First-principles data

orthorhombic Y3Ni2Si2 (space group Immm), (010)-oriented surface, film thickness 6.1 Å; optPBE-vdW; work function φ: 3.85 eV
tetragonal RuRh2 (space group I4/mmm), (001)-oriented surface, film thickness 22.7 Å; r2SCAN meta-GGA; work function φ: 4.79 eV
IrCuZnGa (space group I-4m2), (100) surface, 9.5 Å film; HSE06 hybrid DFT; work function φ: 4.44 eV
rhombohedral NiAgAl3 (space group R3m), (11-20)-oriented surface, film thickness 4.2 Å; HSE06 hybrid DFT; work function φ: 4.41 eV
V3C (space group Cmcm), (110) surface, 8.4 Å film; r²SCAN+rVV10; work function φ: 3.90 eV
orthorhombic PtGe2 (space group Pnnm), (110)-oriented surface, film thickness 12.7 Å; HSEsol; work function φ: 4.45 eV
Ca3PdCu, (010) film, about 8 Å thick (on the ordered crystal's own axes), with Ba for the outermost Ca; HSE06 hybrid DFT (remark: doubtful: this k-mesh is coarse for a metal); work function φ: 2.51 eV
Ca2Ir2GaAl (space group C2/c), (001) surface, 4.2 Å film; r2SCAN meta-GGA; work function φ: 2.97 eV
orthorhombic PtAuAg2 (space group Pmm2), (110)-oriented surface, film thickness 9.2 Å; r²SCAN+D3(BJ)-ATM+SOC (remark: doubtful: the k-mesh, or the interpolation on it, may be too coarse); work function φ: 4.93 eV
CaIr2B2 (space group Fddd), (010) surface, 6.9 Å film; DFT-LDA; work function φ: 4.64 eV
U2RuC2 (space group I4/mmm), (001) surface, 18.5 Å film; DFT-LDA (remark: doubtful); work function φ: 3.48 eV
tetragonal V2NiCu (space group P4/mmm), (110)-oriented surface, film thickness 7.0 Å; r²SCAN+rVV10; work function φ: 4.34 eV
tetragonal ScV4Ru5 (space group P4/mmm), (101)-oriented surface, film thickness 11.8 Å; HSE06 hybrid DFT; work function φ: 3.88 eV
face-centered cubic Ir, (311)-oriented surface, film thickness 6.9 Å; DFT-LDA; work function φ: 5.34 eV [measured: Ir (fcc, Fm-3m): work function = 5.27 eV (298 K)]
trigonal Hf2S (space group P-3m1), (11-20)-oriented surface, film thickness 8.5 Å; r2SCAN meta-GGA; work function φ: 3.30 eV
cubic TmHg (space group Pm-3m), (110)-oriented surface, film thickness 7.8 Å; DFT (PBEsol); work function φ: 3.33 eV